Q: What does DFT-r2SCAN give for orthorhombic SrBiO2Cl (Cmcm)?
A: The bulk modulus K is 46 GPa.

Q: What does r2SCAN+rVV10 give for tetragonal Al2BiAs (P-4m2)?
A: The bulk modulus K is 59 GPa.